With r2SCAN+rVV10, we obtain for the reaction O-TaCl4* + BH3 → O-TaHCl3* + BH2Cl (ligand swap with a co-reactant; following O-H* + TaCl5 → O-TaCl4* + HCl; the grafted Ta is bonded to one O and one OH of the surface) on α-cristobalite SiO2(101) with single silanols (one OH per surface Si) at 4.9 per nm² (A = 1.63 nm² per surface cell) a length of the newly formed Ta-H bond in the product of 1.73 angstrom.